According to SevenNet-0 (machine-learned potential), SrIrNiZn in R3m (remark: without LO-TO splitting) has a maximum zone-center phonon frequency (no LO-TO splitting) of 227 cm^-1.
At the DFT (PBEsol) level, CaSbO4 in P-1 (remark: without LO-TO splitting) shows a maximum zone-center phonon frequency (no LO-TO splitting) of 930 cm^-1.